a-SiO2 with OH coverage of 4.1 nm⁻², S atom (in a molecule with no bond to the surface; bonded to 3 O and C) of intact adsorbed MeSO3H, adsorbed at an areal density of 0.69/nm² | r2SCAN+rVV10 (remark: one small patch, and a learned potential made the glass; the surface is metastable, as it has a lower form) | S-O bond length (min) 1.43 Å | largest bond length d(S–O) 1.56 Å | S–C bond length 1.76 Å | vertical position with respect to the top non-H surface atom prior to adsorption -0.6 Å
a-InGaZnO4 (low density, 5.24 g/cc), O atom (bonded to 2 In and 1 Ga at 1.82 to 2.23 Å), defect-free quenched configuration #3 | LAK on r2SCAN geometries (remark: such values missed their lab check; a learned potential made the glass; the sign means little, as η is near 1) | ¹⁷O C_Q 4.10 MHz